DFT (r2SCAN) run on Sc5Sb in Cmmm finished: longest Sb bond length in the first coordination shell = 3.309 Å
mBJ run on Ge2SeTe in Cm, biaxially strained by +3% in the (001) plane finished: calculated minimum vertical band gap = 0.921 eV